Compound & System & Method & Remark & Result \\
\hline
amorphous phase of In-Ga-Zn-O with 3:2:1 cation stoichiometry & 11 O atoms (those within 4 Å of the defect) at an O vacancy (charge +2; the missing O was bonded to 1 In, 1 Ga and 2 Zn; nearest metals Ga at 2.3 Å, Zn at 2.3 Å, Zn at 2.5 Å, In at 2.6 Å and Zn at 3.1 Å) & r2SCAN & not checked against measurements; a learned potential made the glass; without the cell's charged background, about 0.2 eV higher per unit of positive charge & mean O 1s binding energy shift in the initial-state approximation, relative to the same atoms without the defect 0.23 eV \\
m-hafnium oxide & Rh replacing Hf, charge +2, spin 3/2, about C1 symmetry, nucleus: O with 1 Rh at 1.85 Å and 2 Hf at 2.25 to 2.45 Å, 1.85 Å from the atom with the most spin & DD-PBE0 on HSE06 geometries & a lower, rearranged state exists & a_iso(¹⁷O) -13.4 MHz; uniaxial hyperfine constant b of the oxygen-17 nucleus (A∥ = a + 2b) 13.1 MHz; ¹⁷O quadrupole coupling constant -3.53 MHz; site spin magnetisation (Voronoi-cell integration) 0.477 electrons \\
Zn2SnO4 (P4122):Mo_Zn 12.5%, 3.1×10²¹ cm⁻³ & periodically repeated neutral dopants, site with 6 O neighbors, r2SCAN lattice constants of the pristine host, no SOC & r2SCAN & not checked against measurements & rigid-band Fermi level above the CBM of the pristine host at the same electron density 1.912 eV; rigid-band DOS at EF of the host at the same n-type carrier concentration 3.6e+21 per eV per cm³ \\
amorphous In-Zn-O with In:Zn = 1:3 & Zn atom (bonded to 4 O; 3.25 Å from the defect) at an O vacancy holding two H (charge 0; as two H on metals; the missing O was bonded to 1 In and 3 Zn; nearest metals In at 2.0 Å, Zn at 2.1 Å, Zn at 2.1 Å, Zn at 2.3 Å and In at 3.3 Å) & r2SCAN & not checked against measurements; a learned potential made the glass; with the core hole its sign may differ & initial-state Zn 1s core-level binding energy shift relative to the Zn average in the defect-free film -0.10 eV; ΔEB(Zn 1s, initial state) with respect to the same site in the defect-free cell 0.13 eV \\
zircon-type ZrSiO4 & complex formed by Y replacing Zr and Y replacing Zr, charge -1, spin 1/2, about Cs symmetry, nucleus: Y with 8 O at 2.17 to 2.39 Å, part of the defect, 2.34 Å from the atom with the most spin & PBEsol on HSE06 geometries & - & site spin magnetisation (Voronoi-cell integration) -0.004 electrons \\
monolayer SnS2 on a polar monolayer of CuBiP2S6 & √3×√3 on 1×1 cells, rotated by 30°, the polar layer strained to fit, the polar layer's dipole away from SnS2, which lies on its side without the Cu & HSE06-D3(BJ) on r2SCAN+rVV10 geometries & not checked against measurements & step in the planar-averaged electrostatic potential, upper vacuum minus lower -0.320 V \\
single Au adatom on bare rutile TiO2(110) & - & transition-state theory on HSE06//r2SCAN+rVV10 with r2SCAN+rVV10's prefactor & the same calculation in r2SCAN+rVV10 missed its lab check on barriers; depends on the slab's thickness & single-path hopping rate in the most favorable direction at 25 °C 5.1e+08 s⁻¹; single-path hopping rate in the most favorable direction at 100 °C 2.7e+09 s⁻¹; single-path hopping rate in the most favorable direction at 250 °C 1.8e+10 s⁻¹; single-path hopping rate in the most favorable direction at 400 °C 5.1e+10 s⁻¹ \\
interstitial O in amorphous In-Ga-Zn oxide (In:Ga:Zn = 3:1:2) & at a site where it rests at charge 0 as a peroxide ion, with O bonded to Ga at 1.86 Å, In at 2.27 Å, and O bonded to Zn at 2.02 Å, In at 2.32 Å & DD-PBE0 & a learned potential made the glass; not checked against measurements, and a related check on crystals missed; one site in one model & (0/2-) charge transition level below the CBM 0.93 eV \\